Na$_2$ZnTe$_2$ (Ibam) by r2SCAN+rVV10 with independent particles and HSE06's gap, where absorption reaches 1 per μm (remark: by direct transitions alone, 0.61 eV above the indirect gap) → optical absorption edge taken at α = 1 μm⁻¹ 3.03 eV
Zn2GeSe2S2 (Fmm2) by r2SCAN with independent particles and HSE06's gap, where absorption reaches 1 per μm → optical absorption edge taken at α = 1 μm⁻¹ 3.10 eV
antifluorite Rb$_2$Se (Fm$\bar{3}$m) by r2SCAN+rVV10 with independent particles and HSE06's gap, where absorption reaches 1 per μm (remark: by direct transitions alone, 0.35 eV above the indirect gap) → optical absorption edge taken at α = 1 μm⁻¹ 3.07 eV
CdCl$_2$ (R$\bar{3}$m) by r2SCAN+rVV10 with independent particles and HSE06's gap, where absorption reaches 1 per μm (remark: by direct transitions alone, 0.25 eV above the indirect gap) → optical absorption edge taken at α = 1 μm⁻¹ 5.17 eV
Y$_2$CBr$_2$ (R$\bar{3}$m) by r2SCAN with independent particles and rev-vdW-DF2's gap, where absorption reaches 1 per μm (remark: by direct transitions alone, 0.05 eV above the indirect gap) → optical absorption edge taken at α = 1 μm⁻¹ 0.88 eV
GaSb by r2SCAN+rVV10 with independent particles and G0W0's gap, where absorption reaches 1 per μm → optical absorption edge taken at α = 1 μm⁻¹ 0.98 eV
K$_2$AsP$_2$ (Fmmm) by r2SCAN+rVV10 with independent particles and HSE06's gap, where absorption reaches 1 per μm → optical absorption edge taken at α = 1 μm⁻¹ 1.35 eV
AsSeI (P3m1) by r2SCAN+rVV10 with independent particles and HSE06's gap, where absorption reaches 1 per μm (remark: by direct transitions alone, 0.03 eV above the indirect gap) → optical absorption edge taken at α = 1 μm⁻¹ 1.76 eV
Ba$_2$Mg$_3$SiAs$_2$ (P6$_3$/mmc) by r2SCAN+rVV10 with independent particles and HSE06's gap, where absorption reaches 1 per μm (remark: by direct transitions alone, 0.61 eV above the indirect gap) → optical absorption edge taken at α = 1 μm⁻¹ 1.24 eV
Ca$_2$ZnN$_2$ (I4/mmm) by r2SCAN+rVV10 with independent particles and HSE06's gap, where absorption reaches 1 per μm (remark: by direct transitions alone, 0.98 eV above the indirect gap) → optical absorption edge taken at α = 1 μm⁻¹ 2.61 eV
La$_2$(N$_2$)(CN$_2$) (R$\bar{3}$m) by r2SCAN+rVV10 with independent particles and HSE06's gap, where absorption reaches 1 per μm (remark: by direct transitions alone, 0.73 eV above the indirect gap) → optical absorption edge taken at α = 1 μm⁻¹ 2.49 eV
Rb$_4$Hg$_3$Sn$_3$F$_{18}$ (P$\bar{3}$) by r2SCAN+rVV10 with independent particles and HSE06's gap, where absorption reaches 1 per μm (remark: by direct transitions alone, 0.12 eV above the indirect gap) → optical absorption edge taken at α = 1 μm⁻¹ 3.23 eV
Li$_2$Cd$_3$SiAs$_4$ (P$\bar{4}$2m) by r2SCAN with independent particles and r2SCAN's gap, where absorption reaches 1 per μm → optical absorption edge taken at α = 1 μm⁻¹ 0.75 eV
CsSbS$_2$ (C2/c), gap: HSE06, wavelength: 589, thickness: 500 by r2SCAN+rVV10 with independent particles and HSE06's gap, where absorption reaches 1 per μm → optical absorption edge taken at α = 1 μm⁻¹ 2.74 eV
chalcopyrite CdSiAs2 (I-42d), gap: HSE06, wavelength: 589, thickness: 500 by r2SCAN+rVV10 with independent particles and HSE06's gap, where absorption reaches 1 per μm → optical absorption edge taken at α = 1 μm⁻¹ 1.77 eV
Ba(N3)Cl (P21/m), gap: HSE06, wavelength: 589, thickness: 500 by r2SCAN+rVV10 with independent particles and HSE06's gap, where absorption reaches 1 per μm (remark: by direct transitions alone, 0.20 eV above the indirect gap) → optical absorption edge taken at α = 1 μm⁻¹ 5.54 eV
K2SnTe5 (I4/mcm) by r2SCAN+rVV10 with independent particles and HSE06's gap, where absorption reaches 1 per μm (remark: by direct transitions alone, 0.19 eV above the indirect gap) → optical absorption edge taken at α = 1 μm⁻¹ 1.23 eV
tetragonal CsAuBr3 perovskite (I4/mmm) by r2SCAN+rVV10 with independent particles and HSE06's gap, where absorption reaches 1 per μm (remark: by direct transitions alone, 0.05 eV above the indirect gap) → optical absorption edge taken at α = 1 μm⁻¹ 0.79 eV
Li$_4$CdAs$_2$ (Pmm2) by r2SCAN+rVV10 with independent particles and r2SCAN+rVV10's gap, where absorption reaches 1 per μm → optical absorption edge taken at α = 1 μm⁻¹ 1.35 eV
Hg$_3$Ge$_3$Si$_5$O$_{17}$ (P1) by r2SCAN with independent particles and HSE06's gap, where absorption reaches 1 per μm (remark: by direct transitions alone, 0.10 eV above the indirect gap) → optical absorption edge taken at α = 1 μm⁻¹ 3.21 eV
NaGe2N3 (Cmc21) by r2SCAN+rVV10 with independent particles and HSE06's gap, where absorption reaches 1 per μm (remark: by direct transitions alone, 0.18 eV above the indirect gap) → optical absorption edge taken at α = 1 μm⁻¹ 4.25 eV
Cs2TeI6 (Fm-3m) by r2SCAN+rVV10 with independent particles and r2SCAN+rVV10's gap, where absorption reaches 1 per μm (remark: by direct transitions alone, 0.34 eV above the indirect gap) → optical absorption edge taken at α = 1 μm⁻¹ 1.80 eV
BaPd2S4 (P21/m) by r2SCAN+rVV10 with independent particles and HSE06's gap, where absorption reaches 1 per μm (remark: by direct transitions alone, 0.28 eV above the indirect gap) → optical absorption edge taken at α = 1 μm⁻¹ 2.05 eV
Rb2LiSb (P63/mmc) by r2SCAN with independent particles and r2SCAN's gap, where absorption reaches 1 per μm → optical absorption edge taken at α = 1 μm⁻¹ 1.08 eV
LuGaF$_6$ (R$\bar{3}$), gap: HSE06, wavelength: 589, thickness: 500 by r2SCAN with independent particles and HSE06's gap, where absorption reaches 1 per μm (remark: by direct transitions alone, 0.14 eV above the indirect gap) → optical absorption edge taken at α = 1 μm⁻¹ 9.11 eV
CaCdPCl (P$\bar{3}$m1) by r2SCAN+rVV10 with independent particles and HSE06's gap, where absorption reaches 1 per μm → optical absorption edge taken at α = 1 μm⁻¹ 2.64 eV
ordered Hg$_{0.5}$Cd$_{0.5}$TiO$_3$ (Pmn2$_1$) by r2SCAN with independent particles and HSE06's gap, where absorption reaches 1 per μm (remark: 0.56 eV above the gap) → optical absorption edge taken at α = 1 μm⁻¹ 3.67 eV
Ba$_2$TiSnO$_6$ (P4mm) by an independent-particle absorption spectrum (r2SCAN, shifted to G0W0's gap) (remark: by direct transitions alone, 0.80 eV above the indirect gap) → optical absorption edge taken at α = 1 μm⁻¹ 5.30 eV
Rb$_3$Ga$_5$Al$_4$ (I$\bar{4}$m2) by r2SCAN with independent particles and r2SCAN's gap, where absorption reaches 1 per μm (remark: by direct transitions alone, 0.18 eV above the indirect gap) → optical absorption edge taken at α = 1 μm⁻¹ 0.40 eV
Ag3I5 (C2) by r2SCAN+rVV10 with independent particles and HSE06's gap, where absorption reaches 1 per μm → optical absorption edge taken at α = 1 μm⁻¹ 1.99 eV
Hg$_3$GeF$_6$ (R$\bar{3}$) by an independent-particle absorption spectrum (r2SCAN, shifted to HSE06's gap) (remark: by direct transitions alone, 0.44 eV above the indirect gap) → optical absorption edge taken at α = 1 μm⁻¹ 3.36 eV
LiCa$_3$NbN$_4$ (P$\bar{1}$), gap: HSE06, wavelength: 800, thickness: 500 by r2SCAN with independent particles and HSE06's gap, where absorption reaches 1 per μm (remark: by direct transitions alone, 0.18 eV above the indirect gap) → optical absorption edge taken at α = 1 μm⁻¹ 3.32 eV